First-principles data

crystal; symmetry; theory; result
ScRh6Ga5 intermetallic; Cmmm; r2SCAN; "G 77.3 GPa; modulus of elasticity in tension 206 GPa; Poisson ratio 0.33; mass per unit volume 10 g/cm³; bulk modulus B 201 GPa; universal elastic anisotropy index 0.22"
Au6InSn intermetallic; I4/mmm; r2SCAN; "imaginary part of the dielectric constant due to interband transitions at 3 eV 9.8; imaginary part of the dielectric constant due to interband transitions at 5 eV 5.0"
La8SnBi5 intermetallic; I-4; r²SCAN+rVV10; density of states at the Fermi level with spin-orbit coupling 0.63 per eV per atom
Ti4PTe5; C2/m; r2SCAN; bulk elastic modulus 54 GPa
FrLi3S2; C2/m; r2SCAN; "minimum Li–S interatomic distance 2.29 angstrom; minimum Fr–Li interatomic distance 3.60 angstrom"
sodium lithium ruthenium oxide (NaLiRuO3); C2/m; r2SCAN; "EFG Vzz (Na) -0.50 ×10²¹ V/m²; quadrupole asymmetry parameter for sodium 0.21; magnitude of the Na quadrupole coupling constant 1.25 MHz; highest Na NQR frequency 0.627 MHz; EFG Vzz (Ru) 8.66 ×10²¹ V/m²; quadrupole asymmetry parameter for ruthenium 0.00"
strontium tin sulfide (SrSn2S3); P21/c; r²SCAN+rVV10; "EFG Vzz (Sr) 2.17 ×10²¹ V/m²; quadrupole asymmetry parameter for strontium 0.60; magnitude of the Sr quadrupole coupling constant 16.0 MHz; highest Sr NQR frequency 2.59 MHz"
CdSb6S8I4; P-1; r²SCAN+rVV10; "⟨q_Bader⟩(Cd) 1.02 e; ⟨q_Bader⟩(Sb) 1.22 e; ⟨q_Bader⟩(S) -0.83 e; ⟨q_Bader⟩(I) -0.43 e"
Ni3Rh3Pt intermetallic; R-3; r2SCAN; "density of states at the Fermi level with spin-orbit coupling 1.15 per eV per atom; cohesive energy per atom with spin-orbit coupling (SOC) 4.94 eV atom⁻¹"
C16H24CoKO10; R3; r²SCAN+rVV10; single-crystal elastic constant C15 1.0 GPa
HfPd6Cu2 intermetallic; C2/m; r2SCAN; density of states at the Fermi level with spin-orbit coupling 0.33 per eV per atom
potassium tin vanadium bromide (KSn2VBr8); P-1; HSE06; "calculated smallest direct gap 2.22 eV; calculated E_gap with SO coupling 2.20 eV"
PdAu4In2 intermetallic; Cmmm; r2SCAN; "number of electrons in occupied 4d states per Pd atom 9.4; occupied Pd 4d band centre relative to EF -2.79 eV; number of electrons in occupied 5d states per Au atom 9.7; occupied Au 5d band centre relative to EF -4.78 eV; number of electrons in occupied 5s states per In atom 1.3; occupied In 5s band centre relative to EF -5.81 eV"
kukharenkoite-(La) (Ba2LaC3O9F); -; r2SCAN; single-crystal elastic constant C46 -7.7 GPa
ScHf3 intermetallic; P63/mmc; r2SCAN; "density of states at the Fermi level with spin-orbit coupling 0.61 per eV per atom; cohesive energy per atom with spin-orbit coupling (SOC) 5.51 eV atom⁻¹"
Fe3Ir intermetallic; I4/mmm; r²SCAN + SOC; "magnetocrystalline anisotropy constant 15.5 MJ/m³; E_MCA 1.7 meV per magnetic atom; magnetocrystalline anisotropy field μ₀H_A 18 T; magnetic hardness parameter κ 2.06; theoretical (BH)_max 913 kJ/m³; spin magnetization μ₀M 2.14 T"